| compound | system | method | remark | log10 of the net rate per site in s⁻¹, ignoring competing reactions (150 °C) | log10 of the net rate per site in s⁻¹, ignoring competing reactions (250 °C) | log10 of the net rate per site in s⁻¹, ignoring competing reactions (350 °C) |
|---|---|---|---|---|---|---|
| amorphous Si3N4 with 4.3×10¹⁴ cm⁻² NH2 and 4.3×10¹⁴ cm⁻² NH | reaction N-H* + Ru(tmm)(CO)3 → N-Ru(CO)3(tmm·H)* (Ru(tmm)(CO)3 = tricarbonyl(trimethylenemethane)ruthenium) at a full inhibitor layer of dichlorodimethylsilane (bound by SiMe2Cl2 + H* → SiC2H6Cl* + HCl; 2.6 per nm²), 1.16 nm² supercell, gas pressure 10 Pa | transition-state theory on optB88-vdW//r2SCAN+rVV10 | not checked against measurements; from a constrained structure, not a true saddle; its edge-sharing tetrahedra may be unusually reactive; one patch of a glass that a learned potential made; the product can fall back, so it assumes a further step that takes 1 s; the slab has a lower form; with estimated vibrations | -36.2 | -31.9 | -28.9 |